DFT results

MgCd4Zn2Te7 in Imm2 (+2% uniaxial strain along [100], other dimensions held) was studied in DFT-r2SCAN, where its mean nearest-neighbour distance equals 2.774 angstrom, its minimum distance from Zn to its nearest neighbors equals 2.693 angstrom and its largest Zn–ligand distance in the first coordination shell equals 2.712 angstrom.